Computed values

At the r2SCAN+SOC level, orthorhombic ordered SnSb1.5As1.5 [Fmm2] (remark: doubtful: the cell and its end members may not have kept one structure) shows a mixing enthalpy with respect to Pmm2 SnSb3 and Pmm2 SnAs3 of -13.99 meV/atom.
At the DFT (r2SCAN) level, tetragonal AgCu2SiS4 [I-42m] shows a N(E) within ~0.2 eV of E_F of 0.760 states/eV per atom.
At the hybrid DFT (HSE06) level, Sc3InAl2N6 [P3m1] shows a calculated min. direct gap of 2.503 eV.
According to hybrid DFT (HSE06), monoclinic Sr4AsSbBr2 [P2/m] has an average electron effective mass of 0.27 m_e.